First-principles data

Calculations on an ordered monolayer of the thiol C12H10S (R-SH → RS* + H*, R = biphenyl-4-yl, H* on a surface anion) on pristine m-HfO2(-111) (4.58 molecules per square nanometre, with 2 in the computational cell) with r²SCAN+rVV10 on rev-vdW-DF2 geometries (remark: not checked against measurements; protons moved, so the layer isn't quite the equation's product) yield an energy change per molecule on reaction of the gas with the uncoated surface (negative if energy is released) of -1.75 eV.
With BEEF-vdW on rev-vdW-DF2 geometries, we obtain for an ordered monolayer of the amine C8H19N (R-NH2 → RNH2*, R = octyl) on clean alpha-Al2O3 (0001) (5.11 molecules per square nanometre, with 1 in the computational cell) (remark: not checked against measurements) an energy change per molecule on reaction of the gas with the uncoated surface (negative if energy is released) of -1.61 eV.
With r²SCAN+rVV10 on rev-vdW-DF2 geometries, we obtain for an ordered monolayer of the thiol C11H24OS (R-SH → RS* + ½ H2, R = 11-hydroxyundecyl) on clean Ru(0001) (5.29 molecules per square nanometre, with 1 in the computational cell) (remark: not checked against measurements) an energy change per molecule on reaction of the gas with the uncoated surface (negative if energy is released) of -3.19 eV and a bare-substrate work function of 5.16 eV.
With rev-vdW-DF2, we obtain for an ordered monolayer of the sulfonic acid C18H38O3S (R-SO3H → RSO3* + ½ H2, R = octadecyl) on clean Cu(111) (4.55 molecules per square nanometre, with 1 in the computational cell) (remark: not checked against measurements) an energy change per molecule on reaction of the gas with the uncoated surface (negative if energy is released) of -2.43 eV, an areal reaction energy ΔE/A (uncoated surface and gas as reference, ΔE < 0 favorable) of -11.1 eV/nm² and a bare-substrate work function of 5.08 eV.
Calculations on an ordered monolayer of the amine C4H11N (R-NH2 → RNH2*, R = butyl) on clean Mo(110) (4.09 molecules per square nanometre, with 2 in the computational cell) with rev-vdW-DF2 (remark: not checked against measurements) yield an energy change per molecule on reaction of the gas with the uncoated surface (negative if energy is released) of -1.30 eV, an areal reaction energy ΔE/A (uncoated surface and gas as reference, ΔE < 0 favorable) of -5.3 eV/nm² and a bare-substrate work function of 4.84 eV.
With r²SCAN+rVV10 on rev-vdW-DF2 geometries, we obtain for an ordered monolayer of the alkyne C10H18 (R-C≡CH → RCC* + ½ H2, R = octyl) on clean Co(0001) (5.44 molecules per square nanometre, with 2 in the computational cell) (remark: not checked against measurements) an energy change per molecule on reaction of the gas with the uncoated surface (negative if energy is released) of -2.50 eV and a bare-substrate work function of 5.13 eV.